the O-transfer step from adsorbed HCHO to the Rh(111) surface, HCHO* → CH₂* + O* was studied in harmonic transition-state theory on RPBE//rev-vdW-DF2, where its log10 of the forward rate constant in s⁻¹ (200 °C) equals 1.8, its log10 of the forward rate constant in s⁻¹ (300 °C) equals 3.9, its log10 of the forward rate constant in s⁻¹ (400 °C) equals 5.3, its log10 of the backward rate constant in s⁻¹ (300 °C, per site at unit coverages) equals 0.9 and its log10 of the reaction probability per collision from the gas (300 °C) equals -11.0.
Within B2GP-PLYP-D3(BJ)//ωB97X-D3(BJ), dissociative electron ionisation of an isolated TiF₄(CO) molecule giving neutral TiF₃(CO), F⁺ and 2 outgoing electrons (remark: not checked against measurements) is found to have a thermochemical threshold energy at 0 K of 22.94 eV.